Formula	Symmetry	Case	measured	Theory	TC (magnetic force theorem) [K]
Co9H	Immm	transition: Curie	-	PBE force theorem, Monte Carlo	1223
Co (cobalt)	P63/mmc, no. 194	transition: Curie	Co (fcc, Fm-3m): Curie temperature 1388 K	LDA force theorem, Monte Carlo	1165
Fe3Co3Si2	P-4m2, no. 115	transition: Curie	-	PBE force theorem, Monte Carlo	1121
Heusler Co2TiSi	-	transition: Curie	Curie temperature 380 K (L2_1)	PBE force theorem, Monte Carlo	419
Fe4H	I-42m, no. 121	transition: Curie	-	PBE force theorem, Monte Carlo	1605
MnNi2Pt	P4/mmm, no. 123	transition: Curie	-	PBE force theorem, Monte Carlo	742
TiMn3Co4	Im-3m	transition: Curie	-	PBE force theorem, Monte Carlo	1081
α-manganese arsenide	-	transition: Curie	Curie temperature 318 K (on heating)	PBE force theorem, Monte Carlo	544
MnFeCo2	Fm-3m, no. 225	transition: Curie	-	PBE force theorem, Monte Carlo	1472
C14 Laves phase TiFe2	P63/mmc	transition: Curie	-	PBE force theorem, Monte Carlo	843
HfFe5	F-43m, no. 216	transition: Curie	-	PBE force theorem, Monte Carlo	1388